Computed values

Calculations on SnGeS2Se2 (space group C2/m) with rev-vdW-DF2 yield a formation enthalpy of -0.28 eV per atom.
With DFT-PBE, we obtain for the (100) surface plane of alpha-WO3 (space group P4/ncc) (5.3 Å thick film) a surface energy of 0.76 J/m².
Calculations on nitrogen replacing oxygen (NO) in 1T-Li2MnO2 (dopant: N, 25%) with DFT-PBE yield a total spin magnetic moment of the cell of 9 μB and a highest spin moment of any atom of 4.260 μB.
With DFT-r2SCAN, we obtain for gallium replacing aluminum (GaAl) in MgCu2-type CaAl2 (substitution level 1/16) a mean density of states in a window of roughly ±0.4 eV centred on E_F of 0.468 states/eV per atom.
Calculations on a thin (100)-oriented layer of ordered Ga0.5Al0.5N (thickness ≈ 10 Å, indexed as {11-20} in the underlying hexagonal cell) with TPSS yield an E_vac − E_CBM of 3.43 eV.
With DFT-PBEsol, we obtain for the (001) surface of B-Ta2O5 (space group C2/c) (13.4 Å film) a surface energy of 1.69 J/m².
Calculations on InGaPAs (space group I212121) with DFT-r2SCAN yield a bulk elastic modulus of 71 GPa.
With PET-OMAD-S+D3(BJ) (machine-learned potential), we obtain for the (110) surface plane of NbAs (space group I41md) (4.9 Å thick film) a surface energy of 2.49 J/m².
With SCAN, we obtain for Fe2PtNi9 (space group Cmmm) a magnetization M of 1.08 μ_B/atom.
With DFT-r2SCAN, we obtain for indium replacing silicon (InSi) (site 2 of 2) in ordered Si0.5Ge0.5 (space group P63mc) (substitution level 1/16) a cell length a of 3.937 Å, a unit-cell edge length c of 12.96 Å, an average bond length at the dopant site (4 nearest neighbors) of 2.534 Å and a change in cell volume per atom of 1.879 %.
Calculations on ZrSn2SiO8 (space group Cm) with SevenNet-l3i5 (machine-learned potential) yield a formation enthalpy of -2.10 eV per atom.
With PBEsol+SOC, we obtain for ordered PtGe0.5Si0.5 (space group P21/m) a mean density of states in a window of roughly ±0.4 eV centred on E_F of 0.271 states/eV per atom.
Calculations on a thin (10-10)-oriented layer of ZrN (≈11 Å thick, N → As substitution at the outermost N sites) with DFT-PBEsol yield a ⟨d_NN⟩ of 2.335 Å, a thickness between the outermost atoms of 11.65 Å and a minimum distance d_min from a substitution site to any atom in the rest of the slab of 2.757 Å.
With DFT-PBE, we obtain for the (110) surface plane of Zn2SiO4 (space group I-42d) (7.5 Å thick film) an E_vac − E_CBM of 5.28 eV.
Calculations on ordered AlSe0.5S0.5 (space group R3m) with PBE+D3 (remark: doubtful: it includes the strain energy of another functional's geometry) yield a formation enthalpy of -0.84 eV per atom.
With MS2, we obtain for the (11-20) surface of wurtzite InSb (space group P63mc) (9.4 Å film) a valence band maximum below the vacuum level of 4.90 eV. When InSb (F-43m) is measured, the ionisation energy is 4.77 eV (photothreshold).